We ran r2SCAN meta-GGA on Na$_{2}$SiH$_{6}$ (P-3m1, No. 164) and found that its net magnetic moment is 0.00 μB per atom. We ran r2SCAN+rVV10 on Bi$_{3}$YK$_{6}$ (Imm2, No. 44) and found that its net magnetic moment is 0.00 μB per atom.